Simulation summary

We ran DD-r²SCANH with spin-orbit coupling on Cd3Ga2As2Se2S in Pmn21 and found that its computed electronic band gap is 1.2 eV.